GGA-PBEsol run on OH-terminated amorphous SiO2 (4.1 OH nm⁻²), band of the O-H stretch of weakly hydrogen-bonded OH bonded to Si (one mode per cell) at the reacting site after the step O-H* + O-MoOCl3* → (O)2MoOCl2* + HCl (earlier: MoOCl4 binds at O-H and loses Cl as HCl), supercell cross-section 1.5 nm² (remark: not checked against measurements; one small patch, and a learned potential made the glass; another conformer than in r2SCAN+rVV10; the product may have lower forms) finished: IR intensity per cell with the field normal to the surface = 27 km/mol
rev-vdW-DF2 run on Ru(0001) + 1/4 ML O (hcp hollows, 2×2), band of the bend of CH bonded to two C and Ru (mixed with the C-C stretch of CH bonded to two C and Ru; the 3rd highest in wavenumber of 5 such; 6 modes per cell) at the reacting site after the step RuCp2 → C10H9Ru* + H* (RuCp2 dissociates at a C-H bond of a ring), supercell cross-section 1.0 nm² (remark: not checked against measurements; the product may have lower forms) finished: IR intensity per cell with the field normal to the surface = 2.5 km/mol
GGA-PBEsol run on (2×1)-O on W(110), 0.5 ML, threefold hollow adsorption, band of the C-H stretch of CH3 bonded to N (the lower in wavenumber of 2 such; one mode per cell) at the reacting site after the step SiMe3(NMe2) → SiMe3* + NMe2*, supercell cross-section 1.1 nm² (remark: not checked against measurements; the product may have lower forms) finished: IR intensity per cell with the field normal to the surface = 2.9 km/mol
r2SCAN+rVV10 run on bare Mo(110), band of the symmetric Mo-N stretch of N bonded to two C and two Mo (mixed with the motion of the slab's own bonds; one mode per cell) at the reacting site before the step NMe2* + H* → HNMe2 (earlier: HNMe2 dissociates at a bond to H), 1.1 nm² cell (remark: not checked against measurements) finished: IR intensity per cell with the field normal to the surface = 2.0 km/mol
GGA-PBEsol run on OH-terminated amorphous InGaZnO4 (6.9 OH nm⁻²), band of the O-H stretch of OH bonded to Hf and In (one mode per cell) at the reacting site after the step O-HfCl3* + H2O → O-HfCl2(OH)* + HCl (earlier: HfCl4 binds at O-H and loses Cl as HCl), supercell cross-section 1.2 nm² (remark: not checked against measurements; one small patch, and a learned potential made the glass; other bonds also changed, which the equation doesn't show; the product may have lower forms; rough, from few k-points) finished: in-plane IR intensity per cell (x + y) = 10 km/mol
r2SCAN+rVV10 run on β-Si3N4(0001) with 6.0 NH2 and 6.0 NH per nm², band of the C-C stretch of CH2 bonded to C and Si (mixed with the C-C stretch of CH3 bonded to C; rock of CH3 bonded to C; the lower in wavenumber of 2 such; one mode per cell) at the reacting site after the step N-H* + Si(nPr)(OMe)3 → N-Si(nPr)(OMe)2* + MeOH, 1.5 nm² cell (remark: not checked against measurements; the product may have lower forms) finished: IR intensity per cell with the field normal to the surface = 0.2 km/mol
GGA-PBEsol run on hydroxylated α-Al2O3(1-102), with 4.1 terminal OH and 4.1 bridging OH per nm², band of the bend of OH bonded to three Al (the lower in wavenumber of 2 such; 4 modes per cell) at the reacting site before the step O-H* + HfCl4 → O-HfCl3* + HCl, 1.2 nm² cell (remark: not checked against measurements) finished: IR intensity per cell with the field normal to the surface = 33 km/mol
GGA-PBEsol run on (10-10) face of AlN whose topmost Al atoms each carry one OH and whose topmost N atoms each carry one H, band of the bend of OH bonded to Al (mixed with the Al-O stretch of OH bonded to Al; 4 modes per cell) at the reacting site before the step O-H* + MoO2Cl2 → O-MoO2Cl* + HCl, supercell cross-section 0.9 nm² (remark: not checked against measurements) finished: IR intensity per cell with the field normal to the surface = 81 km/mol
GGA-PBEsol run on OH-terminated amorphous HfO2 (6.7 OH nm⁻²), band of the bend of OH bonded to Hf (mixed with the bend of OH bonded to two Hf; Hf-O stretch of OH bonded to two Hf; the lower in wavenumber of 2 such; one mode per cell), supercell cross-section 1.2 nm² (remark: not checked against measurements; one small patch, and a learned potential made the glass; rough, from few k-points) finished: in-plane IR intensity per cell (x + y) = 84 km/mol
GGA-PBEsol run on clean, 2×1-reconstructed (001) face of silicon, band of the bend of H bonded to Si and Sn (the lower in wavenumber of 2 such; one mode per cell) at the reacting site after the step SnH4(g) → SnH3* + H* (at neighbouring atoms of two dimers in one row (bare Si and bare Ge)), supercell cross-section 2.4 nm² (remark: not checked against measurements; the product may have lower forms; less sure, as it couples to atoms that were held) finished: IR intensity per cell with the field normal to the surface = 2.2 km/mol
r2SCAN+rVV10 run on clean Rh(111) surface, band of the antisymmetric Ti-Cl stretch of Cl bonded to Rh and Ti (one mode per cell) at the reacting site after the step TiCl3* → TiCl2* + Cl* (earlier: TiCl4 dissociates at its bond to Cl), supercell cross-section 1.0 nm² (remark: not checked against measurements; the product may have lower forms) finished: IR intensity per cell with the field normal to the surface = 0.0 km/mol
rev-vdW-DF2 run on hydroxylated monoclinic ZrO2(-111), with 4.5 bridging OH per nm², band of the rock of CH3 bonded to Si (mixed with the antisymmetric Si-C stretch of CH3 bonded to Si; the lower in wavenumber of 2 such; 2 modes per cell) at the reacting site after the step O-H* + SiMe3(NMe2) → O-SiMe3* + HNMe2, 1.3 nm² cell (remark: not checked against measurements; the product may have lower forms) finished: IR intensity per cell with the field normal to the surface = 0.0 km/mol
rev-vdW-DF2 run on clean (0001) facet of hexagonal La2O3, band of the antisymmetric C-H stretch of CH3 bonded to Si (the higher in wavenumber of 2 such; one mode per cell) at the reacting site after the step SiMe3(NMe2) → SiMe3* + NMe2*, supercell cross-section 1.2 nm² (remark: not checked against measurements; the product may have lower forms) finished: IR intensity per cell with the field normal to the surface = 0.0 km/mol
GGA-PBEsol run on bare Co(0001), band of the umbrella of CH3 bonded to C (one mode per cell) at the reacting site after the step EtSH → SEt* + H* (EtSH dissociates at a bond to H), 0.8 nm² cell (remark: not checked against measurements; the product may have lower forms) finished: IR intensity per cell with the field normal to the surface = 0.0 km/mol
GGA-PBEsol run on clean Ir(111) surface, band of the rock of CH3 bonded to C (mixed with the wag of CH2 bonded to C and Ir; the 2nd highest in wavenumber of 3 such; 2 modes per cell) at the reacting site after the step ZnEt* → Zn* + Et* (earlier: ZnEt2 dissociates at its bond to Et), supercell cross-section 1.0 nm² (remark: not checked against measurements; the product may have lower forms) finished: IR intensity per cell with the field normal to the surface = 2.1 km/mol
GGA-PBEsol run on Ge(100)-(2×1), with one SH and one H on each dimer, and every SH on the same side of the row, band of the Ge-S stretch of SH bonded to Ge and Hf (one mode per cell) at the reacting site after the step S-H* + HfCl4 → S-HfCl3* + HCl, 1.3 nm² cell (remark: not checked against measurements; the product may have lower forms; rough, from few k-points) finished: in-plane IR intensity per cell (x + y) = 35 km/mol